Sr6CaZr(BO3)6 [R-3, #148], calcium-site lithium (Li_Ca), in the growth that favours it most
functional: r2SCAN with HSE06 band edges
remark: further charges may be stable
midgap formation energy: 0.48 eV